DFT results

We ran SCAN on Ni2CuIn [I4/mmm, tetragonal] and found that its density of states within about 0.2 eV of the Fermi energy is 0.358 states/eV per atom and its mean Fermi velocity ⟨vF⟩ is 6.761 10⁵ m/s.

When Ti3S3Se2Te [R3, rhombohedral] (P = 0.5 GPa) is calculated with SOGGA11, the density of states within about 0.2 eV of the Fermi energy is 0.319 states/eV per atom.

We ran MS-PBEl on Nb2Au [P4/nmm] and found that its density of states within about 0.2 eV of the Fermi energy is 0.821 states/eV per atom.

When Ni5AlAs [P4/mmm, tetragonal] is calculated with HSE06, the density of states within about 0.2 eV of the Fermi energy is 0.107 states/eV per atom.

We ran optB86b-vdW on PtTiGeSi [Pmn21] and found that its density of states within about 0.2 eV of the Fermi energy is 0.399 states/eV per atom.

We ran r2SCAN+SOC on MAX-phase Zr2InN (under biaxial strain of +2% in the (11-20) plane, other dimensions fixed) and found that its density of states within about 0.2 eV of the Fermi energy is 0.424 states/eV per atom.

We ran r2SCAN on TiCu3 [P4/mmm, tetragonal] and found that its density of states within about 0.2 eV of the Fermi energy is 0.707 states/eV per atom and its mean Fermi velocity ⟨vF⟩ is 4.256 10⁵ m/s.

We ran LDA on Ta5Mo2 [R-3m, rhombohedral] and found that its density of states within about 0.2 eV of the Fermi energy is 0.917 states/eV per atom.

We ran mBEEF on Hf3TaC2N2 [Cmmm, orthorhombic] and found that its density of states within about 0.2 eV of the Fermi energy is 0.270 states/eV per atom.

Experiment gives Fe3Ga (Fm-3m) at ambient pressure an ordered moment of 2.18 μB (for Fe, 298 K, site D). We ran r2SCAN on D03 Fe3Ga [Fm-3m] (at 6 GPa) and found that its density of states within about 0.2 eV of the Fermi energy is 0.936 states/eV per atom, its mean Fermi velocity ⟨vF⟩ is 2.958 10⁵ m/s, its spin polarization near the Fermi level is -64.52 % and its largest single-site spin moment (m_max) is 2.657 Bohr magnetons.

We ran PBEsol on CrZnAl2 [I-4m2, tetragonal] and found that its density of states within about 0.2 eV of the Fermi energy is 0.267 states/eV per atom, its mean Fermi velocity ⟨vF⟩ is 1.669 10⁵ m/s, its Hill shear modulus is 90.09 GPa, its aggregate Young's modulus Y (VRH) is 221.9 GPa, its elastic tensor component C11 is 213.1 GPa and its elastic tensor component C12 is 138.4 GPa.

We ran HISS on YAuP [P-6m2, hexagonal] and found that its density of states within about 0.2 eV of the Fermi energy is 0.394 states/eV per atom, its mean Fermi velocity ⟨vF⟩ is 5.588 10⁵ m/s, its Hill shear modulus is 51.37 GPa, its aggregate Young's modulus Y (VRH) is 134.2 GPa, its elastic tensor component C11 is 209.4 GPa and its elastic tensor component C12 is 128.1 GPa.

When VHfS4 [P-6m2, hexagonal] (lattice parameters set to WHfS4 values) is calculated with HSE06+D3(BJ), the density of states within about 0.2 eV of the Fermi energy is 0.052 states/eV per atom, the spin polarization near the Fermi level is 66.44 % and the largest single-site spin moment (m_max) is 1.130 Bohr magnetons.

We ran WC on Ru5Al3 [P-6m2, hexagonal] and found that its density of states within about 0.2 eV of the Fermi energy is 0.699 states/eV per atom.

When Mg6CuAg [I4/mmm, tetragonal] is calculated with HISS+SOC, the density of states within about 0.2 eV of the Fermi energy is 0.271 states/eV per atom.

We ran PBEsol on Rh3Al5 [Cmm2, orthorhombic] and found that its density of states within about 0.2 eV of the Fermi energy is 0.421 states/eV per atom.